First-principles data

[r²SCAN] Au3LaTh6 (P63mc): E_form = -0.40 eV/atom
[GGA-PBE] CuSiNS (Pca21): E_form = -0.59 eV/atom
[HSE] Ba2MoO6Ta (P4/mmm): theoretical Eg = 2.17 eV
[GGA-PBE] GeTeTh (P4/nmm): density ρ = 8.69 g/cc, decomposition energy ΔEd (compound minus competing phases) = 36 meV/atom, E_coh per atom = 5.11 eV/atom, density of states at the Fermi energy = 0.23 per eV per atom [lab value: GeTeTh (tetragonal): density 8.97 g/cm³ (powder, X-ray density)]